First-principles data

TiN(100) (clean surface), reaction Ir(acac)3 → IrC5H7O2* + C5H7O2* + C5H7O2* (in which further bonds part too; Ir(acac)3 = tris(acetylacetonato)iridium), 1.78 nm² cell by RPBE//r2SCAN+rVV10 (remark: not checked against measurements; other bonds change too) => reaction energy (from the separated reactants to the adsorbed products, with the surface annealed) -1.95 eV
amorphous Al2O3 with 7.2 OH per nm², reaction SiPh(OMe)3 → SiPh(OMe)2* + OMe* (with one of the surface's OH pulled off it and onto the Si, so that the unit has no bond to the surface; SiPh(OMe)3 = trimethoxy(phenyl)silane), 2.22 nm² cell by HSE06-D3(BJ)//r2SCAN+rVV10 (remark: not checked against measurements; a product has no bond to the surface, and might desorb; one patch of a glass that a learned potential made; the slab has a lower form) => reaction energy (from the separated reactants to the adsorbed products) -1.23 eV
a-SiO2 (4.1 OH/nm²), reaction Mo(CO)6 → Mo(CO)5* + CO at a full inhibitor layer of (dimethylamino)dimethyl(octyl)silane (bound by SiMe2(nOct)(NMe2) + H* → SiC10H23* + C2H7N; 2.8 per nm²), 1.45 nm² cell by ωB97M-V//r2SCAN+rVV10 (remark: not checked against measurements; one patch of a glass that a learned potential made; the slab has a lower form) => reaction energy (from the separated reactants to the adsorbed products) 1.67 eV
a-HfO2 (6.7 OH/nm²), reaction [C4H9S]* + GaMe3 → Me* + [C4H9S]GaMe2 (GaMe3 = trimethylgallium) at a full inhibitor layer of butanethiol (bound by BuSH + OH* → C4H9S* + H2O; 3.3 per nm²), 1.19 nm² cell by rev-vdW-DF2//r2SCAN+rVV10 (remark: not checked against measurements; one patch of a glass that a learned potential made) => reaction energy (from the separated reactants to the separated products) 0.75 eV
clean cobalt (0001) surface, reaction [C2H5O]* + MoCl5 → Cl* + [C2H5O]MoCl4* at a full inhibitor layer of ethanol (bound by EtOH → C2H5O* + ½ H2; 5.4 per nm²), 1.47 nm² cell by r2SCAN+rVV10 (remark: not checked against measurements) => reaction energy (from the separated reactants to the adsorbed products) -2.61 eV
Si0.5Ge0.5(100) with OH on each dimer's Si and H on its Ge, on alternate sides of the row, reaction Ge-H* + MoCl5 → Ge-MoCl4* + HCl at a full inhibitor layer of (dimethylamino)trimethylsilane (bound by SiMe3(NMe2) + H* → SiC3H9* + C2H7N; 3.3 per nm²), less one molecule per cell,, 1.22 nm² cell by rev-vdW-DF2//r2SCAN+rVV10 (remark: not checked against measurements; one random arrangement of the alloy) => reaction energy (from the separated reactants to the separated products) -0.04 eV
amorphous MoO3 with 4.1 OH per nm² (a model of molybdenum's native oxide), carrying the product of O-H* + Ru(EtCp)(dmpd) → O-Ru(EtCp)* + Hdmpd, reaction Ru(EtCp)* + H2 → RuH* + EtCpH, 1.46 nm² cell by rev-vdW-DF2//r2SCAN+rVV10 (remark: not checked against measurements; one patch of a glass that a learned potential made; the precursor's own reaction is doubtful) => reaction energy (from the separated reactants to the separated products) 2.24 eV
amorphous Si3N4 with surface densities of 4.3 NH2 and 4.3 NH per nm², reaction N-H* + Ru(tmm)(CO)3 → N-Ru(CO)3(tmm·H)* (Ru(tmm)(CO)3 = tricarbonyl(trimethylenemethane)ruthenium) at a full inhibitor layer of phenol (bound by phenol → C6H5O* + H*; 1.7 per nm²), less one molecule per cell,, 1.16 nm² cell by optB88-vdW//r2SCAN+rVV10 (remark: not checked against measurements; its edge-sharing tetrahedra may be unusually reactive; one patch of a glass that a learned potential made; the slab has a lower form) => reaction energy (from the separated reactants to the adsorbed products) -0.59 eV
clean tungsten (110) surface, reaction CHO2* + H2 → HCOOH + H* at a full inhibitor layer of HCOOH (bound by HCOOH → CHO2* + ½ H2; 7.4 per nm²), 1.48 nm² cell by RPBE//r2SCAN+rVV10 (remark: r2SCAN+rVV10 missed its lab check on layers' densities and losses) => reaction energy (from the separated reactants to the adsorbed products) 0.87 eV, reaction energy (from the separated reactants to the separated products) 0.71 eV, desorption energy of the gaseous product -0.16 eV
Cu2O(100) with 5.6 bridging OH/nm² (model of native copper oxide), reaction O-H* + MoO2(acac)2 → O-MoO2(acac)* + Hacac (MoO2(acac)2 = bis(acetylacetonato)dioxomolybdenum), 1.43 nm² cell by rev-vdW-DF2//r2SCAN+rVV10 (remark: not checked against measurements) => reaction energy (from the separated reactants to the separated products) -0.61 eV
clean copper (111) surface, reaction Cu(hfac)2 → Cu(hfac)* + hfac* (Cu(hfac)2 = bis(hexafluoroacetylacetonato)copper) at a full inhibitor layer of butanethiol (bound by BuSH → C4H9S* + ½ H2; 6.1 per nm²), 1.48 nm² cell by optB88-vdW//r2SCAN+rVV10 (remark: not checked against measurements; a surface atom is drawn up, over an unknown barrier) => reaction energy (from the separated reactants to the adsorbed products) 0.25 eV
NiAl(110) (clean surface), reaction Ru(dmbd)(CO)3 → Ru(dmbd)(CO)2* + CO* (Ru(dmbd)(CO)3 = tricarbonyl(2,3-dimethylbutadiene)ruthenium), 0.92 nm² cell by RPBE//r2SCAN+rVV10 (remark: not checked against measurements) => reaction energy (from the separated reactants to the adsorbed products, with the surface annealed) 0.20 eV
OH-terminated hexagonal La2O3(0001) at a coverage of 10.0 OH nm⁻², reaction O-H* + MoCl5 → O-MoCl4* + HCl at a full inhibitor layer of aniline (bound by aniline + OH* → C6H6N* + H2O; 3.3 per nm²), less one molecule per cell,, 1.20 nm² cell by rev-vdW-DF2//r2SCAN+rVV10 (remark: not checked against measurements; other bonds change too; the slab has a lower form; the surface has many forms, and lower ones may exist) => reaction energy (from the separated reactants to the separated products) -1.61 eV
clean ruthenium (0001) surface, reaction Ru(tmm)(CO)3 → C7H5O3Ru* + H* (by C-H scission; Ru(tmm)(CO)3 = tricarbonyl(trimethylenemethane)ruthenium) at a full inhibitor layer of 1-octanethiol (bound by OctSH → C8H17S* + ½ H2; 5.7 per nm²), less one molecule per cell,, 1.57 nm² cell by r2SCAN+rVV10 (remark: not checked against measurements; the inhibitors move aside, over an unknown barrier; the reference layer relaxed to a lower form) => reaction energy (from the separated reactants to the adsorbed products) 0.27 eV
hydroxylated monoclinic ZrO2(-111), with 4.5 bridging OH per nm², reaction Zr(NMe2)4 → Zr(NMe2)4* (between the inhibitors; Zr(NMe2)4 = tetrakis(dimethylamido)zirconium) at a full inhibitor layer of butanethiol (bound by BuSH + OH* → C4H9S* + H2O; 3.0 per nm²), less one molecule per cell,, 1.33 nm² cell by optB88-vdW//r2SCAN+rVV10 (remark: not checked against measurements) => reaction energy (from the separated reactants to the adsorbed products) -1.91 eV
clean WC(0001) (W-terminated), reaction HfCl4 → HfCl3* + Cl* at a full inhibitor layer of aniline (bound by aniline → C6H6N* + ½ H2; 3.4 per nm²), less one molecule per cell,, 0.88 nm² cell by r2SCAN+rVV10 (remark: not checked against measurements; the layer has a lower form) => reaction energy (from the separated reactants to the adsorbed products) -2.61 eV
clean iridium (111) surface, reaction Hf(NMe2)4 → C8H23HfN4* + H* (by C-H scission; Hf(NMe2)4 = tetrakis(dimethylamido)hafnium), 1.02 nm² cell by rev-vdW-DF2//r2SCAN+rVV10 (remark: not checked against measurements) => reaction energy (from the separated reactants to the adsorbed products, with the surface annealed) -3.58 eV
(0001) facet of wurtzite-type ZnO bearing 5.6 bridging hydroxyl (OH) groups per square nanometer, reaction HfCl4 → HfCl3* + Cl* at a full inhibitor layer of (dimethylamino)trimethylsilane (bound by SiMe3(NMe2) + H* → SiC3H9* + C2H7N; 2.8 per nm²), 1.44 nm² cell by optB88-vdW//r2SCAN+rVV10 (remark: not checked against measurements; a product has no bond to the surface, and might desorb; a surface atom is drawn up, over an unknown barrier; the polar slab has an unscreened field) => reaction energy (from the separated reactants to the adsorbed products) -0.68 eV
NH2/H-terminated Si(100)-(2×1) (one of each per dimer, all NH2 on the same side of the dimer row), reaction N-H* + MoOCl4 → N-MoOCl3* + HCl, 1.18 nm² cell by HSE06-D3(BJ)//r2SCAN+rVV10 (remark: not checked against measurements) => reaction energy (from the separated reactants to the separated products) -0.54 eV